* CaRh6SbAs3 (P-6m2): r2SCAN meta-GGA permittivity at 633 nm (ε1) 5.9, permittivity at 633 nm (ε2) 20
* CuZn4Ga (I4/mcm): r2SCAN meta-GGA permittivity at 633 nm (ε1) -23, permittivity at 633 nm (ε2) 30
* Pt12AgZn3 (P4/mmm): r2SCAN meta-GGA permittivity at 633 nm (ε1) -13, permittivity at 633 nm (ε2) 23
* Rh2AuIn (Fm-3m): r2SCAN meta-GGA permittivity at 633 nm (ε1) -4.9, permittivity at 633 nm (ε2) 20
* Mo2MnGaN (P4/mmm): r2SCAN meta-GGA permittivity at 633 nm (ε1) -1.2, permittivity at 633 nm (ε2) 21
* LaIrPF (P4/nmm): r2SCAN meta-GGA permittivity at 633 nm (ε1) 11, permittivity at 633 nm (ε2) 13
* Mg6GaSn (P4/mmm): r2SCAN meta-GGA permittivity at 633 nm (ε1) -27, permittivity at 633 nm (ε2) 36
* La6Sn2CN (Fm-3m): r2SCAN meta-GGA permittivity at 633 nm (ε1) 6.8, permittivity at 633 nm (ε2) 13
* Zr2ZnN (R-3m): r2SCAN meta-GGA permittivity at 633 nm (ε1) 0.30, permittivity at 633 nm (ε2) 25
* Ba2AgAu (Amm2): r2SCAN meta-GGA permittivity at 633 nm (ε1) -3.6, permittivity at 633 nm (ε2) 7.7
* La2BiNF (I-4m2): r2SCAN meta-GGA permittivity at 633 nm (ε1) 4.3, permittivity at 633 nm (ε2) 1.5
* Zr5In4Al (P4/mmm): r2SCAN meta-GGA permittivity at 633 nm (ε1) 2.5, permittivity at 633 nm (ε2) 17